Computed values

| crystal | system | functional | remark | isotropic hyperfine parameter A_iso of ¹⁴N [MHz] | nitrogen-14 anisotropic hyperfine parameter (A∥ − a)/2 [MHz] |
|---|---|---|---|---|---|
| β-Si3N4 | Cd on the Si site (Cd_Si), charge 0, spin 1, about Cs symmetry, nucleus: N with 3 Si at 1.72 to 1.73 Å, 4.8 Å from the atom with the most spin, mean of 2 alike | r²SCAN on HSE06 geometries | in a test radical the isotropic part was over 25% off the all-electron value | 2.07 | 1.72 |